DFT results

Calculations on Mg4TeSe2S in R3m with vdW-DF3-opt2 yield a net magnetization of 0.00 μB per atom.
Calculations on Ba3SrNb2O9 in P63/m with HSE06 yield a calculated energy band gap of 5.32 eV.
Calculations on MoZnN2 in P6_3mc, #186 with r2SCANh yield an E_f of -0.42 eV/atom.
With r2SCAN+rVV10, we obtain for barium copper sulfur fluoride in P4/nmm, #129 a cell volume per atom of 18.7 Å³ per atom.
With r2SCAN+rVV10, we obtain for HgGd2O4 in C2/m, #12 an E_f of -2.87 eV/atom.
Calculations on the (101) surface of NbTa7Ag4F48 in P1, #1 with r2SCAN+D4 yield a specific surface energy of 0.20 J/m².
Calculations on Zn2Ca2As3 in C2/m, #12 with r2SCAN yield a calculated energy band gap of 0.50 eV.
With r2SCAN, we obtain for the (001) surface of MoCu2O4 in I4_1/amd, #141 an E_vac − E_VBM of 5.54 eV.
With r2SCAN, we obtain for Al9As8N in P1, #1 a modulus of elasticity in shear of 48 GPa and an elastic modulus (E) of 121 GPa.
With r2SCAN, we obtain for the (411) surface of Rh12Ce4Si in Im-3m, #229 a specific surface energy of 1.91 J/m².
With r2SCAN, we obtain for perovskite-type Rh3GdB a bulk modulus B_0 of 191 GPa.
Calculations on CaLu2O4 in Pnma with PBEsol yield a ρ_calc of 8.34 g/cc and a formation energy with respect to competing phases of 32 meV/atom. In experiments on it, the density is 8.09 g/cm³ (CaFe2O4 type, single crystal, X-ray diffraction).